Calculated properties

We ran DFT-PBEsol on the SrMg2Cu2Sn2 (10-11) surface in R-3m, no. 166 (11.5 Å thick film) and found that its surface energy is 1.2 J/m2. We ran DFT-r2SCAN on the (110) surface of TiMnCoGe in F-43m (8.1 Å film) (remark: doubtful) and found that its computed band gap is 0.0 eV. We ran DFT-r2SCAN on the neutral V_Hf defect in Ca3YHf2As6 in C2/m, no. 12 (36-atom simulation cell) and found that its density of states within about 0.4 eV of the Fermi level is 0.444 states/eV per atom. We ran DFT-r2SCAN on the LaAu2GaSn (100) surface in P4/nmm, no. 129 (6.8 Å thick film) and found that its work function is 4.0 eV.